Formula; Space group; Case; Functional; Remark; Result
aqueous-phase Si-O bond breaking of the silylated oxide or low-k film cluster model Si(CH2Cl)(CH3)2-OSiH3 by F⁻; -; associative attack at 1 molar etchant, with 3 more water molecules included explicitly; ωB97M-V/C-PCM//B3LYP-D4; this method missed its lab check; "G_rel of the reactant complex (RC) at 25 °C, with the infinitely separated reactants set to zero 43.7 kJ mol⁻¹; ΔG‡(TS1) vs. separated reactants (Si–F formation, 25 °C) 79.0 kJ mol⁻¹; ΔG(separated reactants → intermediate adduct) at 25 °C 63.6 kJ mol⁻¹; relative free energy of TS2 at 25 °C (Si-O cleavage, separated reactants taken as zero) 77.5 kJ mol⁻¹; ΔG of the product complex vs. separated reactants (25 °C) 66.9 kJ mol⁻¹"
bond scission in Ni(CH2CHCH2)2* to give Ni(CH2CHCH2)* and CH2CHCH2* on Si-terminated NiSi2(111) with a pre-existing Cl adlayer of 7.8 atoms per nm²; -; slab cell with a surface area of 1.15 nm²; rev-vdW-DF2; "this method missed its lab check on clean surfaces' barriers; the surface itself rearranges; the layer rearranges into a higher form than its reference, and a lower one may exist"; transition-state energy referenced to the vapor-phase reactant 0.45 eV
oxidative attack of ClO⁻ on the Si–Si bond of the Si(SiH3)2F–SiH3 cluster model of Si in water; -; 3 extra explicit H2O, [etchant] = 1 M, multistep oxidation pathway; DLPNO-CCSD(T)/CBS//B3LYP-D4 plus ωB97M-V/SMD solvation; this method missed its lab check; "G_rel of the reactant complex (RC) at 25 °C, with the infinitely separated reactants set to zero 42.4 kJ mol⁻¹; ΔG(separated reactants → intermediate adduct) at 25 °C 9.4 kJ mol⁻¹; Gibbs energy of the second transition state relative to the separated reactants (Si-O forms, Si-Si breaks and O-Cl breaks, 25 °C) 36.2 kJ/mol; ΔG of the product complex vs. separated reactants (25 °C) -485.7 kJ mol⁻¹"
BN; F-43m; Be on B's site next to a vacancy of N, charge +2, atom: Be with 3 N at 1.57 to 1.58 Å, part of the defect; r2SCAN; -; Be Bader charge q (ground state) 1.66 e
oxygen interstitial near the interface between orthorhombic Hf0.5Zr0.5O2(100) and amorphous Al2O3; -; 0.6 Å into the orthorhombic Hf0.5Zr0.5O2 from interface 1, bonded to 1 Hf + 1 O + 1 Zr at charge 0, bonded to 2 Al + 1 Hf + 1 Zr at charge -2; HSE06; "one site in one model; the defect moves or rebonds away from this site; its depth differs with its charge; this method missed its lab check"; effective electron correlation energy, U_eff, of the defect in charge state -1 -1.05 eV
low quartz (SiO2); -; Ge_Si–V_O complex, spin state with total moment 1 μB for defect charge +1 and 0 μB for defect charge 0, metastable form of the defect at charge 0; DD-r2SCAN; "one charge is never the lowest (negative U); from an extrapolated curve; such barriers missed their lab check, and real ones can be far lower"; classical activation energy for electron capture at charge +1, from the CC diagram 1.99 eV
MoBr4 + SiCl2 → Mo(SiBrCl2)Br3 (insertion, gas phase); -; -; r2SCAN-D4//ωB97X-D3(BJ); the same calculation in ωB97M-V missed its lab check on transition metals' reaction enthalpies; enthalpy of reaction at 298 K -153.4 kJ mol⁻¹
abstraction saddle point of the gas-phase reaction SiH(CH3)3 + CF3 → Si(CH3)3 + CHF3; -; reaction path with 2S+1 = 2; ωB97X-D3(BJ); -; "imaginary-mode wavenumber (magnitude) 996 1/cm; net charge of the first reactant fragment from Hirshfeld population analysis 0.10 e; net spin population (α − β) on the first reactant moiety 0.40"
elementary step CH3N* → CH2N* + H* on D0₂₃-type ZrAl3(110) with Al termination; -; -; rev-vdW-DF2; -; "C-H bond length in the transition state (breaking bond) 1.76 Å; TS imaginary mode frequency with a frozen slab (absolute value) 675 1/cm; net Bader charge on the adsorbate in the activated complex -1.98 e; E_ZPE(TS) − E_ZPE(IS) -0.16 eV"
the gas-phase ligand exchange BBr3 + SiH2I2 → BBr2I + SiH2BrI; -; -; CCSD(T)//ωB97X-D3(BJ); "not checked against measurements; its basis overbinds saddles with such heavy atoms, so the barrier is probably too low"; ΔH‡(298 K) relative to separated reactants on the singlet surface 107.0 kJ mol⁻¹
(-111) surface of β-ZrF4; -; ligand transfer F* + SiCl3(CH3) → Cl* + SiFCl2(CH3), which hands Cl to a top Zr atom (originally bonded to 6 F), 1.80 nm² slab cell; r2SCAN+rVV10; this method missed its lab check on barriers; "ΔE‡ relative to the adsorbed state 0.97 eV; saddle-point energy relative to the separated reactants 0.35 eV; activation energy of the reverse reaction, measured from the adsorbed products 1.25 eV; overall barrier including desorption (largest rise from any state to a later one) 0.97 eV"
gaseous AsH2(NEtMe); -; name: (ethylmethylamino)arsine; binary-encounter-Bethe (BEB) theory on G0W0 levels//ωB97X-D3(BJ); not checked against measurements; "Maxwell-averaged electron ionisation rate coefficient ⟨σv⟩ at T_e = 2 eV 5.3e-16 m³/s; Maxwell-averaged electron ionisation rate coefficient ⟨σv⟩ at T_e = 3 eV 3.9e-15 m³/s; Maxwell-averaged electron ionisation rate coefficient ⟨σv⟩ at T_e = 5 eV 2.4e-14 m³/s; Maxwell-averaged electron ionisation rate coefficient ⟨σv⟩ at T_e = 10 eV 1.2e-13 m³/s"
dissociation of adsorbed Si2H6 into 2 adsorbed SiH3 on the Si-terminated NbSi2(10-12) surface precovered with 5.2 I per nm²; -; slab cell with a surface area of 1.53 nm²; optB88-vdW//rev-vdW-DF2; "not checked against measurements; the surface itself rearranges; an adsorbed state may be short-lived; the layer rearranges into a higher form than its reference, and a lower one may exist"; reaction energy for separately adsorbed reactants and products -0.92 eV
hexagonal GaN; -; Mn_Ga, charge +1, spin 3/2, about Cs symmetry, nucleus: Ga with 4 N at 1.93 to 2.02 Å, 3.18 Å from the atom with the most spin; PBEsol on HSE06 geometries; the isotropic part lacks core polarization; "A_iso(⁶⁹Ga) 20.3 MHz; anisotropic part (A∥ − a_iso)/2 of the ⁶⁹Ga hyperfine interaction 1.30 MHz"
polar orthorhombic (Pca21) HfO2 with Ba on 6.25% of the cation sites and compensating vacancies on 3.12% of the O sites; -; clamped to the polar phase's (001) plane at +2% biaxial strain, in its own lowest orientation, one quasi-random Hf30Ba2O62 cell; PBEsol; not checked against measurements; "smallest pseudocubic lattice constant 4.975 Å; intermediate axis length of the pseudocubic unit cell 5.117 Å; longest pseudocubic lattice parameter 5.379 Å"
polar-face SiO2/4H-SiC structure with one C atom near the interface replaced by N; -; in 4H-SiC, 3.9 Å from Si-face SiO2/4H-SiC(0001) interface 1, site coordinated by 4 Si; HISS; "one site in one model; one charge is only metastable; a charge may be bound only by the small cell; the same calculation in HSE06 missed its lab check"; (+1/0) charge transition level above the VBM of 4H-SiC 3.73 eV
SiF3-Ge(SiH3)3 + HO2⁻ reaction in aqueous solution (Si–Ge bond oxidation, SiGe cluster model); -; 3 extra explicit H2O, [etchant] = 1 M, multistep oxidation pathway; ωB97M-V/C-PCM//B3LYP-D4; "this method missed its lab check; the change with temperature is unreliable; ωB97M-V's barriers for Ge and SiGe are far above those from measured etch rates"; log10 of the Eyring rate constant per bond (s⁻¹) at 80 °C and 1 M etchant 7.6
SiO2 on the polar faces of GaN; -; "Ga atom (bonded to 3 N at 1.92 to 1.94 Å and 1 O at 2.01 Å; bonded to the added O; 0.8 Å into the GaN from the interface at the Ga face (0001) of GaN) at a Ga dangling bond (backed by three N) with added OH (charge 0; 0.4 Å into the amorphous SiO2 from the interface at the Ga face (0001) of GaN) in a stack"; HSE06 ΔSCF; "atoms' shifts narrowly missed their lab check; one small model of the interface"; Ga 2p core-level shift relative to the mean binding energy inside defect-free GaN 0.52 eV
Nb substituting for one Si atom at a depth of 4.5 Å in Si-terminated IrSi(011); -; axes chosen so that b < a < c; rev-vdW-DF2; a whole plane shifted sideways, so it may depend on the slab's size; "height of Nb relative to the top atomic plane of the clean surface -4.52 Å; Δr(Nb) relative to the lattice site 0.61 Å; distance between Nb and the closest Ir atom 2.47 Å; distance between Nb and the closest Si atom 2.90 Å; net Bader charge of Nb 1.46 e; largest shift in a host atom's position 0.65 Å"
β-Si3N4(0001) terminated with 6.0 NH2 and 6.0 NH groups per nm²; -; "reaction N-SiMe(NMe2)2* + NH3 → N-SiMe(NH2)(NMe2)* + HNMe2 (co-reactant's ligand exchange; following N-H* + SiMe(NMe2)3 → N-SiMe(NMe2)2* + HNMe2; the grafted Si is bonded to one NH of the surface), A_cell = 1.50 nm²"; transition-state theory on r2SCAN+rVV10; this method missed its lab check on barriers; "log10 of the reaction rate per free site (s⁻¹) from the gas phase at 1 Torr and 100 °C -14.8; log10 of the reaction rate per free site (s⁻¹) from the gas phase at 1 Torr and 200 °C -11.4; log10 of the reaction rate per free site (s⁻¹) from the gas phase at 1 Torr and 300 °C -9.1; log10 of the reaction rate per free site (s⁻¹) from the gas phase at 1 Torr and 400 °C -7.5; log10 surface reaction rate constant (s⁻¹, from the adsorbed state, 100 °C) -10.4; log10 surface reaction rate constant (s⁻¹, from the adsorbed state, 200 °C) -5.9"
reaction Ni(Me-amd)2* → Ni(CH3NC(CH3)NCH2)(Me-amd)* + H* on Al/Ni-terminated NiAl(110) precovered with 21.9 Ni per nm²; -; 1.64 nm² cell, Me-amd: N,N'-dimethylacetamidinate; harmonic transition-state theory on r2SCAN+rVV10//rev-vdW-DF2; "the same calculation in rev-vdW-DF2 missed its lab check on clean surfaces' barriers; may include the slab's own magnetism; the program warned about an electronic state; may be too fast, as any rise to the separated fragments isn't counted"; common logarithm of the reaction probability per molecule striking the surface from the gas at 300 °C 0.0
Ta2C; P-3m1, No. 164; B_i migration, highest-energy transition state of (001) in-plane migration, B neighboring 2 Ta; r2SCAN; -; "shortest boron-tantalum distance 1.96 Å; separation of the boron atom from the closest ideal B-neighboring tantalum lattice site 1.51 Å; B jump distance 3.11 Å"
underdense amorphous InGaZnO4 of density 5.53 g/cm³; -; "O atom (bonded to 1 In and 3 Zn; 3.12 Å from the defect) at interstitial H (charge +1; as a hydroxyl; nearest metals Zn at 2.4 Å, Ga at 2.7 Å, Zn at 2.8 Å, Ga at 2.8 Å and Zn at 2.9 Å)"; HSE06 on r2SCAN geometries; "such values missed their lab check; a learned potential made the glass"; C_Q(¹⁷O) 3.06 MHz
wurtzite AlN; P63mc; Ru on Al's site, charge +2, spin 1/2, about Cs symmetry, nucleus: N with 3 Al at 1.95 to 1.96 Å and 1 Ru at 1.96 Å, 1.96 Å from the atom with the most spin; r2SCAN on HSE06 geometries; in a test radical the isotropic part was over 25% off the all-electron value; "¹⁴N Fermi contact hyperfine constant 2.73 MHz; dipolar hyperfine coupling T of ¹⁴N (A∥ = A_iso + 2T) 4.09 MHz"